When the gas-phase reaction AlCpCl2 → AlCpCl + Cl is calculated with PBE0-D3(BJ) (remark: not checked against measurements), the reaction enthalpy Δ_rH at T = 298 K is 461.9 kJ/mol and the reaction entropy ΔS at T = 298 K and p = 1 bar is 130 J/(mol K).

When the bimolecular gas-phase exchange TaF5 + SiH(CH3)3 → TaHF4 + SiF(CH3)3 is calculated with ωB97M-V//ωB97X-D3(BJ) (remark: not checked against measurements), the enthalpy change of the reaction at 298 K is 14.2 kJ/mol, the free enthalpy of reaction Δ_rG at 100 °C and 1 bar is 9.9 kJ/mol, the free enthalpy of reaction Δ_rG at 200 °C and 1 bar is 8.7 kJ/mol, the free enthalpy of reaction Δ_rG at 300 °C and 1 bar is 7.4 kJ/mol and the free enthalpy of reaction Δ_rG at 400 °C and 1 bar is 6.1 kJ/mol.